DFT results

1. rhombohedral ordered Ga0.375Al0.625P0.5As0.5 in R3m, V_{As}^{×} (next to 1 Al and 3 Ga), calculated in a cell of 48 atoms: r2SCAN meta-GGA (remark: doubtful) calculated largest energy gap near the Fermi level 0.296 eV
2. (11-20) trigonal BeZn2Se2Te surface in P3m1, t_film = 8.0 Å: r2SCAN meta-GGA IP 5.88 eV
3. tetragonal CsLiMnTe2 in I-4m2, Mn_{i}^{×}, calculated in a cell of 45 atoms: r2SCAN+rVV10 (remark: not the ground state) total spin magnetic moment of the cell 48 Bohr magnetons, maximum site-projected spin moment 4.545 Bohr magnetons
4. orthorhombic Si2N2O in Cmc2_1, Sb_{O}, Sb doping level: 25%: HSE06 hybrid DFT cell parameter a 9.402 Å, lattice parameter b 5.516 Å, c-axis length 4.832 Å, avg. dopant–NN distance (2 neighbors) 2.463 Å, ΔV/V (per-atom volumes) 5.372 %
5. HfAu4Ga in Cmmm, (100) surface, 9.8 Å film: HSE12s N(E) within ~0.2 eV of EF 0.357 states/eV per atom
6. tetragonal Pd2Si in P4/nmm, Al_{Si}, 1/8 substitution: PET-OMAD-S (machine-learned potential) energy of substitution -0.20 eV
7. monoclinic ordered Na0.5Li0.5AuBr2 in P2/m: PET-OMat-S (machine-learned potential) average volume per atom 31.9 Å3/atom
8. BaNi4O8 in R-3m, Mn substituting for Ni (site 1 of 2), 1 in 8: DFT-LDA (remark: doubtful: it includes the strain energy of another functional's geometry) energy of substitution -2.69 eV
9. Ag2ZrCl6 in R-3, (0001) surface, 17.5 Å film: HSE06 hybrid DFT calculated band gap 3.95 eV
10. orthorhombic ordered In0.125Ga0.25Al0.625N in Pmm2, V_{N}^{×} (site 3 of 6), 32-atom supercell, referenced to the pure elements: TM (remark: doubtful: it includes the strain energy of another functional's geometry) E_form 4.18 eV
11. cubic LiTiFePt in F-43m, Sc_{Ti}, 1/8 substitution: DFT (PBEsol) (remark: doubtful) total spin magnetic moment of the cell 5.099 Bohr magnetons
12. tetragonal Au3Ag2 in P4/m, V_{Au}^{×} (next to 8 Ag and 4 Au), supercell size: 30 atoms, chemical potential limit: Au-rich: DFT (PBEsol) E_form 1.05 eV
13. (100) tetragonal AgBGeO4 surface in I-4, t_film = 4.9 Å: r2SCAN meta-GGA electron affinity χ 3.11 eV
14. NiCuSn2 in P-3m1, In substituting for Sn, 1 in 18: DFT (PBEsol) energy of substitution 0.29 eV
15. monoclinic ordered In0.5Ga0.125Al0.375P in Pm, V_{In}^{×} (site 4 of 4), 32-atom supercell, referenced to the pure elements: DFT-LDA (remark: doubtful: it includes the strain energy of another functional's geometry) E_form 4.06 eV
16. ZrNi3Ge2 in P63/mmc, (10-10) surface, 10.3 Å film: DFT (PBEsol) N(E) within ~0.2 eV of EF 0.738 states/eV per atom
17. (10-10) hexagonal Ta2AgAl3 surface in P6_3/mmc, t_film = 9.0 Å: r2SCAN meta-GGA surface energy 2.17 J/m2
18. monoclinic Cd3SSe2 in Cc: DFT (PBEsol) ΔHf -0.59 eV atom⁻¹
19. tetragonal Cu2MoTe4 in I-4, V_{Te}^{×}, 35-atom supercell, referenced to the pure elements: WC (remark: doubtful: it includes the strain energy of another functional's geometry) E_form 2.56 eV
20. Sn3Se2S4 in P-1: rev-vdW-DF2 ΔHf -0.45 eV atom⁻¹
21. BaSc2S3 in P-3m1, Ta substituting for Sc, 1 in 8: MACE-MPA-0 (machine-learned potential) (remark: doubtful) energy of substitution 3.32 eV
22. Ti2ZnN in P63/mmc, Ir substituting for Zn, 1 in 8: PET-OMAD-S (machine-learned potential) energy of substitution -0.47 eV
23. orthorhombic TaPt in Pmma: DFT (PBEsol) isotropic aggregate VS 2.471 km s⁻¹, Debye temperature (elastic) 326.9 K
24. tetragonal ZrTa2N in P4/nmm: DFT (PBEsol) N(E) within ~0.4 eV of EF 0.632 states/eV per atom
25. Cu2NiAsS4 in I-42m, (100) surface, 5.2 Å film: r2SCAN meta-GGA average nearest-neighbor distance 2.185 Å, vertical distance between the film's topmost and bottommost nuclei 4.952 Å, minimum atomic pair distance r_min 2.129 Å
26. (0001) hexagonal AmCl3 surface in P6_3/m, t_film = 8.2 Å: DFT (PBEsol) (remark: doubtful) vacuum work function 6.07 eV
27. hexagonal MgLaZn in P-62m: r2SCAN+SOC (remark: doubtful: it includes the strain energy of another functional's geometry) ΔHf -0.28 eV atom⁻¹
28. rhombohedral SrTa3O6 in R3m: MS1 N(E) within ~0.4 eV of EF 0.400 states/eV per atom
29. monoclinic Bi2AsS2 in C2/m, Sb_{Bi} (3-fold site), Sb doping level: 12.5%: DD-r2SCANH calculated largest energy gap near the Fermi level 0.771 eV, calculated energy gap between occupied and unoccupied states 0.771 eV
30. IrB2 in Pmmn: r2SCAN meta-GGA ΔHf -0.11 eV atom⁻¹
31. PaCl4, (001) slab, slab thickness of about 8 Å: r2SCAN meta-GGA maximum site-projected spin moment 1.001 Bohr magnetons
32. tetragonal Ta2RuNiSn2 in I-42d, Os_{Ru}, 1/4 substitution: HSE06 hybrid DFT calculated largest energy gap near the Fermi level 0.638 eV, calculated energy gap between occupied and unoccupied states 0.638 eV